Li₆F₅Cl (P2/m), O at the F position (O_F) (site 2 of 3), 1 in 10 by DFT-LDA (remark: doubtful: it relaxed to a cell whose proportions differ from the given one's by over 8%) -> net μ_spin per cell 0.948 Bohr magnetons, max. atomic spin moment m_s 0.626 Bohr magnetons